First-principles data

Crystal  Case  Functional  Remark  Result
H3PO4-promoted aqueous hydrolysis of the Si-Si bond of SiH2(OH)-SiH3 (Si cluster model)  with 3 extra water molecules treated explicitly, 1 mol L⁻¹ etchant, direct pathway involving no adduct  PBE0-D3(BJ)/SMD//B3LYP-D4  this method missed its lab check  Gibbs energy of activation at 25 °C taken as the largest increase from the reactants or any preceding minimum 110.4 kJ/mol; log10(k_Eyring/s⁻¹) per bond at 25 °C with 1 mol/L etchant -6.6
Ge–Ge bond rupture on H₂O attack in aqueous medium (germanium represented by the cluster Ge(GeH3)(OH)2–GeH3)  adduct-free direct route in pure H₂O, 6 explicit waters in addition to the reactants  ωB97M-V/SMD//B3LYP-D4  this method missed its lab check; ωB97M-V's barriers for Ge and SiGe are far above those from measured etch rates  Gibbs energy of activation at 25 °C taken as the largest increase from the reactants or any preceding minimum 129.6 kJ/mol; log10(k_Eyring/s⁻¹) per bond at 25 °C in pure water -9.9
rupture of the Si–N linkage of Si(NH2)(OH)2-NH2, a molecular model of silicon nitride, by F⁻ together with NH4⁺ in aqueous medium  1 M pre-complexed etchant, +3 explicit H2O, associative route, alternative to the lowest route found  ωB97M-V/SMD//B3LYP-D4  this method missed its lab check; ωB97M-V's Si-N barriers are far below those from measured etch rates  Gibbs energy of activation at 25 °C taken as the largest increase from the reactants or any preceding minimum 49.6 kJ/mol
aqueous cleavage of the Ti-N bond of Ti(NH2)3-NHTi(NH2)3 (a cluster model of a nitrogen-rich nitride of Ti) by H3PO4  +3 explicit H₂O, c(etchant) = 1 mol/L, metal first coordinates the entering group, alternative to the most favorable path found  ωB97M-V/C-PCM//B3LYP-D4  this method missed its lab check; the metal has fewer neighbors than in many solids, so may react far more easily than its film; the metal may hold too few waters; ωB97M-V's barriers on metals are below measured ones; forms with a further bridge, which can be much lower, were left out  Gibbs energy of activation at 25 °C taken as the largest increase from the reactants or any preceding minimum 57.5 kJ/mol
wet-etch step in which aqueous HF2⁻ breaks the Si-O bond of the SiO2 cluster model SiF3-OSiH3  6 additional explicit water molecules, 1 M etchant, associative pathway, not the lowest path found  r2SCAN-D4/SMD//B3LYP-D4  this method missed its lab check; rough, as a constrained structure stands in for a saddle  Gibbs energy of activation at 25 °C taken as the largest increase from the reactants or any preceding minimum 36.6 kJ/mol
Si-C scission in SiF3-CH2F by H3O⁺-mediated hydrolysis in water, modelling a low-k film before or after plasma exposure  3 added explicit waters, c(etchant) = 1 mol/L, along the associative path  ωB97M-V/C-PCM//B3LYP-D4  this method missed its lab check; probably too high, as the hydronium must stay beside the bond  Gibbs energy of activation at 25 °C taken as the largest increase from the reactants or any preceding minimum 187.0 kJ/mol; log10(k_Eyring/s⁻¹) per bond at 25 °C with 1 mol/L etchant -20.0
Si–Ge scission in SiGe by F⁻(aq) with NH4⁺(aq) (cluster model: SiH(GeH3)(OH)-GeH3)  3 more waters included explicitly, 1 mol dm⁻³ etchant with its components already associated, proceeds associatively  ωB97M-V/SMD//B3LYP-D4  this method missed its lab check; ωB97M-V's barriers for Ge and SiGe are far above those from measured etch rates  Gibbs energy of activation at 25 °C taken as the largest increase from the reactants or any preceding minimum 40.5 kJ/mol; log10 k (Eyring, per bond, k in s⁻¹, 25 °C, 1 M preassociated etchant) 5.7
oxidation of SiH(OH)2-SiH3 (a cluster analogue of silicon) at its Si-Si linkage by H2O2 plus HF in aqueous media  multi-step oxidation pathway, 3 extra explicit waters, 1 mol L⁻¹ pre-associated etchant  PBE0-D3(BJ)/SMD//B3LYP-D4  this method missed its lab check  Gibbs energy of activation at 25 °C taken as the largest increase from the reactants or any preceding minimum 73.5 kJ/mol; log10 k (Eyring, per bond, k in s⁻¹, 25 °C, 1 M preassociated etchant) -0.1
oxidation of the Si–Si bond in the silicon cluster model SiH(SiH3)2-SiH3 by HO2⁻ in aqueous solution  no further explicit waters, etchant at 1 mol/L, an alternative to the lowest path found, multistep oxidation  r2SCAN-D4/SMD//B3LYP-D4  this method missed its lab check; rough, as a constrained structure stands in for a saddle; with so few waters the barrier may be far off  Gibbs energy of activation at 25 °C taken as the largest increase from the reactants or any preceding minimum 28.5 kJ/mol
H3O⁺-mediated Si–Ge bond hydrolysis in Si(GeH3)3–GeH3 (SiGe cluster model) in aqueous solution  with 3 extra water molecules treated explicitly, 1 mol L⁻¹ etchant, direct pathway involving no adduct  ωB97M-V/SMD//B3LYP-D4  this method missed its lab check; probably too high, as the hydronium must stay beside the bond; ωB97M-V's barriers for Ge and SiGe are far above those from measured etch rates  Gibbs energy of activation at 25 °C taken as the largest increase from the reactants or any preceding minimum 189.0 kJ/mol; log10(k_Eyring/s⁻¹) per bond at 25 °C with 1 mol/L etchant -20.3; log_10 of the per-bond second-order Eyring rate constant (M⁻¹ s⁻¹) at 25 °C in the dilute limit -20.3
Ge–Si bond oxidation in Ge(OH)2F-SiH3 (SiGe model cluster) by aqueous HO2⁻  alternative path (not the lowest found) via multi-step oxidation, 3 extra explicit waters, 1 M etchant  ωB97M-V/SMD//B3LYP-D4  this method missed its lab check; rough, as a constrained structure stands in for a saddle; ωB97M-V's barriers for Ge and SiGe are far above those from measured etch rates  Gibbs energy of activation at 25 °C taken as the largest increase from the reactants or any preceding minimum 91.6 kJ/mol
wet-etch step in which aqueous HF2⁻ breaks the Sn-O bond of the SnO2 cluster model Sn(OH)F2-OSn(OH)3  microsolvated by 3 extra waters, 1 mol/L etchant, metal binds the entering ligand first  ωB97M-V/C-PCM//B3LYP-D4  this method missed its lab check; the metal has fewer neighbors than in many solids, so may react far more easily than its film; the metal may hold too few waters; ωB97M-V's barriers on metals are below measured ones; forms with a further bridge, which can be much lower, were left out  Gibbs energy of activation at 25 °C taken as the largest increase from the reactants or any preceding minimum 78.1 kJ/mol; log10(k_Eyring/s⁻¹) per bond at 25 °C with 1 mol/L etchant -0.9
wet-etch step in which H2O2 cleaves the In-N bond of In(NH2)2(NH3)-NHIn(NH2)2(NH3), a cluster representing InN, in water without breaking its own O-O bond  microsolvated by 3 extra waters, 1 mol/L etchant, metal binds the entering ligand first  LC-ωPBE-D3(BJ)/SMD//B3LYP-D4  this method missed its lab check; the metal has fewer neighbors than in many solids, so may react far more easily than its film; the metal may hold too few waters; ωB97M-V's barriers on metals are below measured ones; forms with a further bridge, which can be much lower, were left out  Gibbs energy of activation at 25 °C taken as the largest increase from the reactants or any preceding minimum 46.3 kJ/mol; log10(k_Eyring/s⁻¹) per bond at 25 °C with 1 mol/L etchant 4.7
Si–Si bond scission by aqueous OH⁻ in SiF3-Si(SiH3)2GeH3 (SiGe cluster model)  3 added explicit waters, c(etchant) = 1 mol/L, along the associative path  ωB97M-V/SMD//B3LYP-D4  this method missed its lab check  Gibbs energy of activation at 25 °C taken as the largest increase from the reactants or any preceding minimum 46.2 kJ/mol; log10(k_Eyring/s⁻¹) per bond at 25 °C with 1 mol/L etchant 4.7
Si–Si bond rupture in aqueous medium with OH⁻ as the etching species (silicon represented by the cluster SiF3–SiH(SiH3)2)  3 added explicit waters, c(etchant) = 1 mol/L, along the associative path  r2SCAN-D4/SMD//B3LYP-D4  this method missed its lab check  Gibbs energy of activation at 25 °C taken as the largest increase from the reactants or any preceding minimum 49.5 kJ/mol; log10(k_Eyring/s⁻¹) per bond at 25 °C with 1 mol/L etchant 4.1
aqueous cleavage of the Si-H bond of SiH(NH2)2-H (a cluster model of hydrogen-rich nitride or polysilazane) by water  extra explicit H2O: 3, medium: pure water, path: associative, not the lowest found  DLPNO-CCSD(T)/CBS//B3LYP-D4 plus ωB97M-V/SMD solvation  this method missed its lab check  Gibbs energy of activation at 25 °C taken as the largest increase from the reactants or any preceding minimum 92.5 kJ/mol
aqueous oxidation of the Si-Sb bond of SiH2(OH)-SbH2 (a cluster model of antimony-doped silicon) by H2O2 with HF  explicit solvation +3 H2O, 1 M etchant, components pre-bound, alternative to the lowest path located, stepwise oxidation  ωB97M-V/C-PCM//B3LYP-D4  this method missed its lab check  Gibbs energy of activation at 25 °C taken as the largest increase from the reactants or any preceding minimum 98.9 kJ/mol
neutral hydrolysis of the Ti–N bond of TiF3-NH2 (a model cluster for the oxidized titanium nitride surface) in water  hydrolysis in pure water, 3 additional explicit water molecules  r2SCAN-D4/SMD//B3LYP-D4  this method missed its lab check; the metal has fewer neighbors than in many solids, so may react far more easily than its film; the metal may hold too few waters; ωB97M-V's barriers on metals are below measured ones  Gibbs energy of activation at 25 °C taken as the largest increase from the reactants or any preceding minimum 46.0 kJ/mol; log10(k_Eyring/s⁻¹) per bond at 25 °C in pure water 4.7
the aqueous cleavage of the Si-O bond of SiH2(SiH3)-OH (a cluster model of silicon) by water  3 further explicit waters, in pure water, associative path  DLPNO-CCSD(T)/CBS//B3LYP-D4 plus ωB97M-V/SMD solvation  this method missed its lab check  Gibbs energy of activation at 25 °C taken as the largest increase from the reactants or any preceding minimum 111.7 kJ/mol; log10(k_Eyring/s⁻¹) per bond at 25 °C in pure water -6.8
reaction of H3PO4 with Zr(OH)3–OZr(OH)3 (model compound for ZrO2) that cleaves the Zr–O linkage in aqueous solution  microsolvated by 4 extra waters, 1 mol/L etchant, metal binds the entering ligand first  LC-ωPBE-D3(BJ)/SMD//B3LYP-D4  this method missed its lab check; a lower path may exist; the metal has fewer neighbors than in many solids, so may react far more easily than its film; the metal may hold too few waters; ωB97M-V's barriers on metals are below measured ones; forms with a further bridge, which can be much lower, were left out  ΔG‡ at 25 °C (maximum rise in G from the reactants or any prior on- or off-path minimum) 60.3 kJ/mol; log10(k_Eyring/s⁻¹) per bond at 25 °C with 1 mol/L etchant 2.2
the aqueous cleavage of the Si-N bond of Si(OPO(OH)2)(OH)2-NHSiH3 (a cluster model of nitride in phosphoric acid) by HF with H3PO4  3 further explicit waters, etchant at 1 mol/L, its parts already together, an alternative to the lowest path found, associative path  ωB97M-V/SMD//B3LYP-D4  this method missed its lab check; ωB97M-V's Si-N barriers are far below those from measured etch rates  Gibbs energy of activation at 25 °C taken as the largest increase from the reactants or any preceding minimum 31.3 kJ/mol
Ga-N bond-breaking step in wet etching of GaN (modeled by the GaCl2(H2O)-NHGa(OH)2(H2O) cluster) by liquid water  hydrolysis in pure water, 3 additional explicit water molecules  ωB97M-V/SMD//B3LYP-D4  this method missed its lab check; the metal has fewer neighbors than in many solids, so may react far more easily than its film; the metal may hold too few waters; ωB97M-V's barriers on metals are below measured ones; forms with a further bridge, which can be much lower, were left out  Gibbs energy of activation at 25 °C taken as the largest increase from the reactants or any preceding minimum 51.8 kJ/mol; log10(k_Eyring/s⁻¹) per bond at 25 °C in pure water 3.7
breaking of the Ge-O bond in a cluster model of GeO2, Ge(OGeH3)(OH)2-OGeH3, by HF with H3O⁺ participation in the aqueous phase  3 more waters included explicitly, 1 mol dm⁻³ etchant with its components already associated, proceeds associatively  PBE0-D3(BJ)/SMD//B3LYP-D4  this method missed its lab check  Gibbs energy of activation at 25 °C taken as the largest increase from the reactants or any preceding minimum 33.7 kJ/mol; log10 k (Eyring, per bond, k in s⁻¹, 25 °C, 1 M preassociated etchant) 6.9
reaction of H3PO4 with Ga(OH)2(H2O)–PH2 (model compound for GaP) that cleaves the Ga–P linkage in aqueous solution  microsolvated by 2 extra waters, 1 mol/L etchant, metal binds the entering ligand first  r2SCAN-D4/SMD//B3LYP-D4  this method missed its lab check; the metal has fewer neighbors than in many solids, so may react far more easily than its film; the metal may hold too few waters; ωB97M-V's barriers on metals are below measured ones  Gibbs energy of activation at 25 °C taken as the largest increase from the reactants or any preceding minimum 49.6 kJ/mol; log10(k_Eyring/s⁻¹) per bond at 25 °C with 1 mol/L etchant 4.1
aqueous cleavage of the Si-Sb bond of SiH2(OH)-SbH2 (a cluster model of antimony-doped silicon) by HF with H3O⁺  1 M pre-complexed etchant, +3 explicit H2O, associative route, alternative to the lowest route found  r2SCAN-D4/SMD//B3LYP-D4  this method missed its lab check  Gibbs energy of activation at 25 °C taken as the largest increase from the reactants or any preceding minimum 81.0 kJ/mol
the aqueous cleavage of the Si-O bond of Si(OSiH3)2(CH3)-OSiH3 (a cluster model of a low-k organosilicate) by HF2⁻ with NH4⁺  3 further explicit waters, etchant at 1 mol/L, its parts already together, an alternative to the lowest path found, associative path  ωB97M-V/C-PCM//B3LYP-D4  this method missed its lab check  Gibbs energy of activation at 25 °C taken as the largest increase from the reactants or any preceding minimum 72.2 kJ/mol
Si-C oxidation in Si(OH)F2-CH2SiH3 (SiC or SiCO cluster model) by H2SO5, aqueous  explicit solvation +3 H2O, 1 M etchant, components pre-bound, alternative to the lowest path located, stepwise oxidation  ωB97M-V/SMD//B3LYP-D4  this method missed its lab check; probably too high, as this functional overestimates saddles with a long O-O bond  Gibbs energy of activation at 25 °C taken as the largest increase from the reactants or any preceding minimum 153.8 kJ/mol
the aqueous cleavage of the In-O bond of In(OH)2(H2O)-OSn(OH)3 (a cluster model of an oxide of In, Ga, Zn or Sn, such as IGZO or ITO) by HF with H3O⁺  3 further explicit waters, etchant at 1 mol/L, its parts already together, a path on which the metal first binds the new group  ωB97M-V/SMD//B3LYP-D4  this method missed its lab check; the metal has fewer neighbors than in many solids, so may react far more easily than its film; the metal may hold too few waters; ωB97M-V's barriers on metals are below measured ones; forms with a further bridge, which can be much lower, were left out  Gibbs energy of activation at 25 °C taken as the largest increase from the reactants or any preceding minimum 47.1 kJ/mol; log10 k (Eyring, per bond, k in s⁻¹, 25 °C, 1 M preassociated etchant) 4.6
aqueous etch step in which OH⁻ breaks the Si-O bond of the Ga-silicate cluster SiF3-OGa(OH)2(H2O)  3 additional explicit water molecules, 1 M etchant, associative pathway, not the lowest path found  LC-ωPBE-D3(BJ)/SMD//B3LYP-D4  this method missed its lab check; the metal has fewer neighbors than in many solids, so may react far more easily than its film; the metal may hold too few waters; forms with a further bridge, which can be much lower, were left out  Gibbs energy of activation at 25 °C taken as the largest increase from the reactants or any preceding minimum 35.6 kJ/mol
oxidative attack by aqueous H2O2 on the Ge–H bond of the Ge model cluster GeH(GeH3)(OH)-H  +3 explicit H2O, 1 M etchant, 1-step oxidation, alternative to the lowest route found  PBE0-D3(BJ)/SMD//B3LYP-D4  this method missed its lab check; ωB97M-V's barriers for Ge and SiGe are far above those from measured etch rates  Gibbs energy of activation at 25 °C taken as the largest increase from the reactants or any preceding minimum 123.4 kJ/mol
SiH2F-SiH3 + HF2⁻ + NH4⁺ (aqueous Si–Si cleavage, Si cluster model)  3 more waters included explicitly, 1 mol dm⁻³ etchant with its components already associated, proceeds associatively  r2SCAN-D4/SMD//B3LYP-D4  this method missed its lab check  Gibbs energy of activation at 25 °C taken as the largest increase from the reactants or any preceding minimum 71.7 kJ/mol; log10 k (Eyring, per bond, k in s⁻¹, 25 °C, 1 M preassociated etchant) 0.2
the aqueous cleavage of the Si-O bond of SiF-O at a corner of the cube Si8O12, whose other corners bear H (a cluster model of SiO2) by HF2⁻  3 further explicit waters, etchant at 1 mol/L, an alternative to the lowest path found, associative path  LC-ωPBE-D3(BJ)/SMD//B3LYP-D4  this method missed its lab check  Gibbs energy of activation at 25 °C taken as the largest increase from the reactants or any preceding minimum 59.5 kJ/mol